DFT results

r2SCAN run on HF-modified H-Si(110) (originally one H on each top Si, 4.8 HF/nm² added), recoil ejection of F from the surface, outward normal impulse on an outermost fluorine atom bound to 1 surface silicon atom, 1.25 nm² simulation cell at 0 K finished: F–Si internuclear separation for the bond holding it to the surface before the recoil is applied = 1.59 Å, net Bader charge of the kicked fluorine atom prior to recoil = -0.83 e